DFT results

| Formula | Space group | Case | Functional | Result |
|---|---|---|---|---|
| Ni2Fe3Sn(PO4)6 | R3 | - | r2SCAN+U | net magnetization 0.52 μB per atom |
| shandite-type Co3In2S2 | - | - | r2SCAN | 400–700 nm absorption cross section per volume of a sphere in water in the small-particle limit 14 μm²/μm³; 700–1350 nm absorption cross section per volume of a sphere in water in the small-particle limit 3.9 μm²/μm³ |
| intermetallic In2Ga3Sn2 | P-1 | - | r2SCAN | Fermi-level density of states 0.34 per eV per atom |
| BaYAuSe3 | C2/m | - | r2SCAN+rVV10 | average net Bader charge per Ba atom 1.43 e; average net Bader charge per Y atom 1.96 e; average net Bader charge per Au atom -0.10 e; average net Bader charge per Se atom -1.10 e |
| Sr5Ca3Te8 | R-3m | - | r2SCAN+rVV10 | E(VB) − E(VB−1) 0.00 eV |
| scandium copper arsenide ScCuAs2 | I4/mmm | - | r2SCAN | average volume of scandium atoms by Bader partitioning 11.1 Å³; average volume of copper atoms by Bader partitioning 12.6 Å³; average volume of arsenic atoms by Bader partitioning 22.1 Å³ |
| cesium thallium neptunium oxide Cs2Tl3NpO6 | C2/m | 237Np Mössbauer resonance | r2SCAN | Np isomer shift relative to NpAl2 -81 mm/s; quadrupolar coupling constant at the Np nucleus -68.83 mm/s; principal EFG component V_zz at the Np site -35.2 ×10²¹ V/m²; η_Q(Np) 0.23 |
| La6MnGe2S14 | P3 | - | r2SCAN | electron mass m* in the basal (ab) plane 2.0 m_e; conduction-band effective mass along c 0.82 m_e |